{"formula": "MoPdPt6", "sg": "#123", "xc": "r2SCAN meta-GGA", "average Bader volume per Mo atom [Å3]": 11.9, "average Bader volume per Pd atom [Å3]": 14.0, "average Bader volume per Pt atom [Å3]": 15.9}